* ZrPdZn4 [P6/mmm]: r2SCAN calculated bandgap 0.00 eV